Sc4RhCo2Zn (R-3m) was studied in PBEsol+DMFT, where its largest local d moment surviving at long times in the paramagnet equals 0.311 Bohr magnetons and its largest instantaneous d-shell magnetic moment equals 1.467 Bohr magnetons. Ta3V2Mo3 (Immm) was studied in HSE (remark: doubtful: it includes the strain energy of another functional's geometry), where its heat of formation equals -0.16 eV atom⁻¹.